Calculated properties

gaseous Cu(CO)2, name: dicarbonylcopper by PBE0-D3(BJ)//ωB97X-D3(BJ) (remark: not checked against measurements) => IP_vert 6.40 eV, IE_ad 6.25 eV, vertical electron affinity (VEA) 0.84 eV, electron affinity E(optimized neutral) − E(optimized anion) 0.94 eV, negative-ion vertical detachment energy 1.03 eV
gaseous BCl2(OiPr), name: dichloro(isopropoxy)borane by PBE0-D3(BJ)//ωB97X-D3(BJ) (remark: not checked against measurements) => IP_vert 10.73 eV, IE_ad 10.21 eV
gaseous Mg(NHMe)2, name: bis(methylamido)magnesium by r2SCAN-D4//ωB97X-D3(BJ) (remark: not checked against measurements) => IP_vert 7.14 eV, IE_ad 7.10 eV, electron affinity E(optimized neutral) − E(optimized anion) 0.45 eV, negative-ion vertical detachment energy 0.95 eV
gaseous WSCl2, name: dichlorosulfidotungsten by r2SCAN-D4//ωB97X-D3(BJ) (remark: not checked against measurements; a ground state's spin is unsure) => IP_vert 8.40 eV, IE_ad 8.16 eV, vertical electron affinity (VEA) 1.84 eV, electron affinity E(optimized neutral) − E(optimized anion) 1.90 eV, negative-ion vertical detachment energy 1.97 eV